Calculated properties

Q: What does r2SCAN meta-GGA give for the (101) surface of Ni2B in I4/mcm (no spin)?
A: The surface energy γ is 2.51 J/m2.

Task: estimate the r2SCAN meta-GGA result for disodium ditungstate in Cmc2_1.
Answer: D_calc 6.34 g/cm3, energy above the lowest-energy combination of other phases 9 meV/atom and atomisation energy per atom 5.77 eV/atom

Task: estimate the DD-r2SCANH with spin-orbit coupling result for Ag3PSe4 in Pmn2_1.
Answer: bandgap difference (lowest direct − fundamental, DD-r2SCANH) 0.13 eV

Task: estimate the r2SCAN meta-GGA result for FeAlSi in Fddd.
Answer: heat of formation -0.15 eV/atom